Calculated properties

vdW-DF gives the (010) surface of monoclinic FeAsO4 (P21/c) (12.2 Å film) (remark: not the ground state) a largest local spin magnetic moment μ_spin of 4.024 Bohr magnetons.

DFT-HSE06 gives a nickel-on-palladium substitution (Ni_Pd) in Y2RhPd (P4/mmm, #123) (1 in 8) a DOS within ~0.4 eV of EF of 0.469 states/eV per atom.

DFT-HSE06 predicts that Ni substituting for Cu (site 2 of 2) in kesterite Cu2ZnGeS4 (I-4) (12.5% Ni) has a cell length a of 5.376 Å, a c lattice constant of 10.48 Å, an average distance from the dopant site to its 4 nearest neighbors of 2.315 Å and a change in cell volume per atom of -0.014 %.

HISS predicts that In3GaN2As2(010) surface (Cm, #8) (3.8 Å film) has a theoretical energy band gap of 2.79 eV.

BLYP gives V2Mo13(001) surface (P-1, #2) (12.7 Å film) a DOS within ~0.2 eV of EF of 0.802 states/eV per atom.

AM05 gives a tantalum-on-calcium substitution (Ta_Ca) in CaWO4 (C2/c, #15) (1 in 4) (remark: doubtful: the moment doesn't fit the electron count, so bands are partly filled on this k-mesh) a theoretical largest gap near EF of 2.674 eV and a theoretical energy separation between the highest filled and lowest empty states of 0.000 eV.

PET-OMat-S (machine-learned potential) gives a neutral missing tungsten atom (v_W) (site 1 of 2) in TiTa3W2N6 (P3m1, #156) (48-atom cell, from the pure elements) an energy of formation of -1.24 eV.

DFT-PBEsol gives Nb2Cr3C2 (C2/m) a volume of 10.8 Å³/atom.

DFT-r2SCAN predicts that a neutral indium-on-rhodium antisite (In_Rh) in Y3Rh2AuIn3 (P31m, #157) (27-atom cell) has a mean radial shift ⟨Δr⟩ of the defect's first neighbours (negative if inward) of 0.126 Å and a largest displacement magnitude among host-lattice atoms of 0.159 Å.

WC gives the (11-20) surface of RbK2Bi (P-6m2) (15.4 Å film) (remark: doubtful) a work function of 1.83 eV.

PET-MAD-S 1.6 (machine-learned potential) predicts that a neutral missing tantalum atom (v_Ta) in TiTaMo2 (P4/mmm, #123) (32-atom cell, from the pure elements) has an energy of formation of 4.41 eV.

DFT-r2SCAN predicts that a neutral interstitial lithium atom (Li_i) in BaOsTeO6 (P312, #149) (27-atom cell) has a largest displacement magnitude among host-lattice atoms of 0.200 Å.

AM05 predicts that an yttrium-on-hafnium substitution (Y_Hf) in polar orthorhombic HfO2 (Pca2_1, #29) (6.25% Y) (remark: doubtful: the moment doesn't fit the electron count, so bands are partly filled on this k-mesh) has a total magnetic moment per cell of 0.791 Bohr magnetons and a largest local spin magnetic moment μ_spin of 0.062 Bohr magnetons.

r2SCAN+rVV10 gives an antimony-on-selenium substitution (Sb_Se) (site 3 of 4) in TiMo3Se8 (Pmm2, #25) (1 in 16) a cell length a of 3.360 Å, a b of 12.77 Å, a c lattice constant of 5.857 Å, an average distance from the dopant site to its 3 nearest neighbors of 2.736 Å and a change in cell volume per atom of 0.203 %.

Measurements on HfN (Fm-3m) find a work function of 3.7 eV. DFT-r2SCAN gives HfN(10-10) surface (P6_3/mmc, #194) (10.8 Å film) a work function of 3.95 eV.

WC predicts that Mo2Mn3Co (R-3m) has a theoretical energy band gap of 0.00 eV.